First-principles data

* amorphous InGaZnO4, Ga atom (with a share of the trapped electrons; neighbours O at 1.88, 1.90 and 1.92 Å; nearest metal Ga at 2.65 Å; 3.6 Å from the defect) at an O vacancy holding one H (charge -1; as H on metal; the missing O was bonded to 1 In and 2 Zn; nearest metals Zn at 1.9 Å, In at 2.2 Å, Zn at 2.4 Å, Ga at 3.0 Å and Zn at 3.5 Å): LAK ΔSCF on r²SCAN geometries (remark: not checked against measurements; a learned potential made the glass; metals trap two of the electrons, and in HSE06 such forms are almost never as stable as charge +1; without the cell's charged background, about 0.2 eV higher per unit of positive charge) EB(Ga 2p) − ⟨EB(Ga 2p, defect-free film)⟩ -0.74 eV